formula  space group  system  functional  result  experiment
orthorhombic YB$_2$C$_2$  Pbam  -  PBE  density 4.23 g/cm³; energy above competing phases 22 meV/atom; cohesive energy 6.91 eV/atom; states at Fermi level 0.21 per eV per atom  -
tetragonal Y$_2$Si$_2$O$_7$ (yttrium disilicate)  P4$_1$2$_1$2  -  r2SCAN  density 4.29 g/cm³; energy above competing phases 6 meV/atom; cohesive energy 6.91 eV/atom  Y2Si2O7 (keiviite, monoclinic, thortveitite group, C2/m): density 4.05 g/cm³
hexagonal Cs$_4$KAgAs$_2$  P6$_3$/mmc  -  r2SCAN+rVV10  density 4.16 g/cm³; energy above competing phases 55 meV/atom; cohesive energy 2.10 eV/atom  -
monoclinic Mn$_2$NiCu$_2$  C2/m  -  r2SCAN  density 8.04 g/cm³; energy above competing phases 34 meV/atom; cohesive energy 3.89 eV/atom; states at Fermi level 0.31 per eV per atom  -
hexagonal Mg(OH)Br (magnesium hydroxybromide)  P6$_3$mc  -  PBE  density 3.41 g/cm³; cohesive energy 3.68 eV/atom  -
CaMnOsGe2  I-4m2  -  r2SCAN  density 8.00 g/cm³; energy above competing phases 4 meV/atom; cohesive energy 4.66 eV/atom; states at Fermi level 0.38 per eV per atom  -
CsKLi2Cl4  I-4  -  r2SCAN+rVV10  density 2.52 g/cm³; energy above competing phases 55 meV/atom; cohesive energy 3.44 eV/atom  -
monoclinic CsSbP$_2$S$_6$  P2$_1$  -  r2SCAN+rVV10  density 3.17 g/cm³; energy above competing phases -30 meV/atom; cohesive energy 3.51 eV/atom  -
RbHgI3  R-3  -  r2SCAN  density 4.38 g/cm³; cohesive energy 1.83 eV/atom  -
tetragonal K$_4$TlI$_5$  I4/m  -  r2SCAN+rVV10  density 3.86 g/cm³; energy above competing phases 4 meV/atom; cohesive energy 2.83 eV/atom  -
monoclinic AcBC$_2$N$_2$  P2$_1$/m  -  PBEsol  density 6.12 g/cm³; states at Fermi level 0.02 per eV per atom  -
scheelite-type thallium perrhenate  -  -  r2SCAN+rVV10  density 7.18 g/cm³; cohesive energy 5.28 eV/atom  TlReO4 (phase not stated): density 6.89 g/cm³
orthorhombic Ag$_4$AuSbTe$_4$  Cmc2$_1$  -  r2SCAN+rVV10  density 7.81 g/cm³; energy above competing phases 53 meV/atom; cohesive energy 2.97 eV/atom  -
orthorhombic WReB$_8$  Pmmm  -  r2SCAN  density 8.98 g/cm³; energy above competing phases 150 meV/atom; cohesive energy 6.62 eV/atom; states at Fermi level 0.14 per eV per atom  -
tetragonal V$_2$MnB$_2$  P4/mbm  -  r2SCAN  density 6.43 g/cm³; cohesive energy 5.68 eV/atom; states at Fermi level 0.567 per eV per atom  -
trigonal Ag$_2$TeI$_6$  P$\bar{3}$1m  -  r2SCAN  density 5.63 g/cm³; cohesive energy 1.90 eV/atom  -
cubic RhBe$_5$  F$\bar{4}$3m  -  r2SCAN  density 4.72 g/cm³; energy above competing phases -44 meV/atom; cohesive energy 4.46 eV/atom; states at Fermi level 0.25 per eV per atom  -
hexagonal FeB$_2$ (iron diboride)  P6/mmm  -  r2SCAN  density 5.28 g/cm³; energy above competing phases 161 meV/atom; cohesive energy 5.70 eV/atom; states at Fermi level 0.35 per eV per atom  -
orthorhombic Ba$_2$CuAlS$_4$  Fddd  -  PBE  density 4.11 g/cm³; energy above competing phases 42 meV/atom; cohesive energy 4.33 eV/atom  -
orthorhombic CoAsTe  P2$_1$2$_1$2$_1$  -  r2SCAN  density 7.86 g/cm³; energy above competing phases 19 meV/atom; cohesive energy 3.49 eV/atom; states at Fermi level 0.18 per eV per atom  -
PbMoO(BO3)  Pmc21  -  r2SCAN  density 6.86 g/cm³; energy above competing phases 89 meV/atom; cohesive energy 5.67 eV/atom  -
CeCoP  P63/mmc  no spin  r2SCAN  density 7.43 g/cm³; cohesive energy 5.10 eV/atom; states at Fermi level 0.46 per eV per atom  -
orthorhombic Sr$_3$LaNi$_2$O$_8$  Amm2  -  r2SCAN  density 6.02 g/cm³; energy above competing phases -5 meV/atom; cohesive energy 5.41 eV/atom; states at Fermi level 0.06 per eV per atom  -
triclinic GdBS$_3$  P$\bar{1}$  -  r2SCAN  density 4.14 g/cm³; energy above competing phases 71 meV/atom; cohesive energy 5.17 eV/atom  -